Calculated properties

Sr$_2$Cu$_2$S$_3$ (space group C2/m, #12)
functional: DFT (r2SCAN)
average self-force constant of Sr: 86 N/m
average self-force constant of Cu: 63 N/m
average self-force constant of S: 108 N/m

Er3Cu4Si4 (space group Immm)
functional: DFT (r2SCAN)
average self-force constant of Er: 148 N/m
average self-force constant of Cu: 93 N/m
average self-force constant of Si: 150 N/m

AgZnAsS3 (space group Cc)
functional: DFT (r2SCAN)
average self-force constant of Ag: 41 N/m
average self-force constant of Zn: 95 N/m
average self-force constant of As: 171 N/m
average self-force constant of S: 128 N/m

ZnHfN$_2$ (space group P3m1, #156)
functional: DFT (r2SCAN)
average self-force constant of Zn: 133 N/m
average self-force constant of Hf: 297 N/m
average self-force constant of N: 230 N/m

CdC$_4$N$_2$H$_4$Cl$_2$ (space group C2/m, #12)
functional: r²SCAN+rVV10
average self-force constant of Cd: 105 N/m
average self-force constant of C: 821 N/m
average self-force constant of N: 632 N/m
average self-force constant of H: 232 N/m
average self-force constant of Cl: 57 N/m

palladium selenite (space group P2$_1$/m, #11)
functional: r²SCAN+rVV10
average self-force constant of Pd: 342 N/m
average self-force constant of Se: 473 N/m
average self-force constant of O: 247 N/m

gadolinium hafnate (space group Fd$\bar{3}$m, #227)
functional: DFT (r2SCAN)
average self-force constant of Gd: 165 N/m
average self-force constant of Hf: 369 N/m
average self-force constant of O: 195 N/m

CuCrSnS$_4$ (space group Imma, #74)
functional: DFT (r2SCAN)
average self-force constant of Cu: 61 N/m
average self-force constant of Cr: 182 N/m
average self-force constant of Sn: 183 N/m
average self-force constant of S: 147 N/m